Simulation summary

tetragonal Ir3 Ni1 Si2 (P-4m2) by r²SCAN -> lattice parameter a 3.914 Å, c-axis lattice parameter 5.549 Å, ρ_calc 13.51 g/cm^3, ⟨dNN⟩ 2.397 Å, mean bond length at the Ir site for 4-fold coordination 2.401 Å